First-principles data

| compound | symmetry | system | theory | remark | result |
|---|---|---|---|---|---|
| VHfS4 | P-3m1, No. 164 | neutral antisite vanadium on the hafnium sublattice, 36 atoms/cell | HSE06+D3(BJ) | - | density of states within about 0.4 eV of the Fermi level 0.060 states/eV per atom; spin polarisation near the Fermi level 72.32 %; net spin moment of the cell 7 μB; largest spin moment on one atom 1.196 μB |
| Sn2SiGe | P6_3mc, No. 186 | - | SCAN | doubtful: it includes the strain energy of another functional's geometry | energy of mixing from SnGe and SnSi in the P63/mmc structure 7.492 meV/atom |
| W3NbC4 | Fmm2, No. 42 | - | RPA@r2SCAN | - | energy of mixing from WC and NbC in the P-6m2 structure 15.07 meV/atom |
| PoSe3 | Im-3m | (001) surface, 8.8 Å film | WC | - | work function 4.43 eV |
| CrMgF6 | P312, No. 149 | neutral fluorine interstitial, relative to the pure elements, supercell of 24 atoms | DFT-PBEsol | - | defect formation energy 1.17 eV |
| D019 Ti3Sn | P63/mmc | V substituting for Sn, 1 in 6 | hybrid DFT (HSE06) | doubtful: it includes the strain energy of another functional's geometry | substitution energy 1.69 eV |
| Mo2V2S7Se | P3m1 | neutral S vacancy (site 6 of 7), 36-atom cell, from the pure elements | rVV10 | - | defect formation energy 3.06 eV |
| AlB2-type ScB2 | - | chlorine replacing boron, on 1 of 16 sublattice sites | DFT (LDA) | doubtful: it includes the strain energy of another functional's geometry | substitution energy 2.32 eV |
| CoHf4P | P4/mcc, No. 124 | - | DFT (r2SCAN) | - | energy of formation -0.62 eV per atom |
| Al2Ga2YLa(11-20) surface | P-3m1, No. 164 | 6.4 Å slab | DFT (r2SCAN) | - | work function 4.01 eV |
| CaSc2Zr3N6 | P-1 | Ti substituting for Zr (site 2 of 2), 1 in 9 | hybrid DFT (HSE06) | - | density of states within about 0.4 eV of the Fermi level 0.181 states/eV per atom |
| NiPtW(110) surface | I4mm, No. 107 | 5.8 Å slab | vdW-DF-C09 | - | work function 4.76 eV |
| CoV5(010) surface | Cmmm, No. 65 | 12.2 Å slab | hybrid DFT (HSE06) | doubtful: it includes the strain energy of another functional's geometry | surface energy 3.24 J/m² |
| Al2Pd | Fm-3m, No. 225 | lithium replacing palladium, on 1 of 8 sublattice sites | DFT (r2SCAN) | - | substitution energy 2.69 eV |
| Rb4SbAsSn2H2 | Pm, No. 6 | - | r2SCAN+D3(BJ) | doubtful: it includes the strain energy of another functional's geometry | energy of formation -0.42 eV per atom |
| SnZrSe4 | Pmn2_1, No. 31 | - | rVV10 | - | lowest optical phonon at the zone centre (negative if imaginary) 18.03 cm⁻¹ |